Calculated properties

tetragonal Cu₁₄ZnIn intermetallic in P4/mmm, #123, neutral V_Cu (site 1 of 5), 32-site supercell; r²SCAN+SOC; average DOS within approximately ±0.4 eV of the Fermi level: 0.296 states/eV per atom
cubic KAt in Fm-3m, #225, neutral Hᵢ, 32-site supercell; mBEEF (remark: doubtful: differences from other cells or methods may come from unequal k-meshes, smearings or other settings); largest atomic spin magnetic moment: 0.324 Bohr magnetons